Simulation summary

- cubic ruthenium monoaluminide (#221), Ti_Al + N_i defect complex, CsCl-type structure, 108-site supercell, separation 3.41 Å, 2 shared host neighbours, N with 2 Al and 4 Ru neighbours: DFT-r2SCAN (remark: not checked against measurements) binding energy (positive for attraction) -0.052 eV